Computed values

rutile titanium(IV) oxide, Cl at an interstitial site (Cl<sub>i</sub>) by HSE06 (remark: this charge state isn't settled) → nearest-neighbour Cl–O distance, charge state +5 1.48 Å, nearest-neighbour Cl–O distance, charge state +3 1.55 Å